Computed values

Within r2SCAN meta-GGA, UIr₂ (Fd3̄m) is found to have an interband ε2 at 3 eV of 22 and an interband ε2 at 5 eV of 11.
Within r2SCAN meta-GGA, Ba₂Mg₃AlSn₄ (P4̄m2) is found to have an interband ε2 at 0.5 eV of 19, an interband ε2 at 0.75 eV of 10, an interband ε2 at 1 eV of 12, an interband ε2 at 1.25 eV of 12, an interband ε2 at 1.5 eV of 12 and an interband ε2 at 2 eV of 18.
Within r2SCAN meta-GGA, Mg₈RhGa₂ (C2/m) is found to have an interband ε2 at 3 eV of 12 and an interband ε2 at 5 eV of 2.7.
Within r2SCAN+rVV10, Tl₂SnTeSe (P2₁/m) is found to have an interband ε2 at 3 eV of 21 and an interband ε2 at 5 eV of 7.4.